Simulation summary

compound  symmetry  functional  result
CaScCu2Ga2  P-3m1, No. 164  N12  lowest Γ-point phonon frequency excluding acoustic modes (imaginary reported as negative) 103.9 cm⁻¹
Nb2TiSiC4  P3m1, No. 156  MS1  cell volume per atom 13.0 Å³ per atom